Simulation summary

Compound, System, Method, Remark, Core-level Al 2p3/2 binding-energy shift (relative to the substrate's own line) [eV]
OH-terminated amorphous Al₂O₃ (7.2 OH nm⁻²), "surface Al atom (bonded to 4 O, and to C of the adsorbate; 1.5 Å below the adsorbate-free surface's top heavy atom) beside reacted AlMe3 (split into C2H6Al (on O) and CH3 (on Al)), surface coverage 0.90 nm⁻²", PBEsol ΔSCF on r2SCAN+rVV10 geometries, "its lab check passed, but had no case like this; one small patch, and a learned potential made the glass; the surface is metastable, as it has a lower form; other products may be lower", -0.23
"bare, unpassivated (110) NiAl", "surface Al atom (bonded to 6 Ni and 2 Al, and to F of the adsorbate; 0.1 Å above the adsorbate-free surface's top heavy atom) beside reacted CF2 (split into CF (on Al and Ni) and F (on Al)), surface coverage 1.08 nm⁻²", RPBE ΔSCF on r2SCAN+rVV10 geometries, "its lab check passed, but had no case like this; other products may be lower", 0.47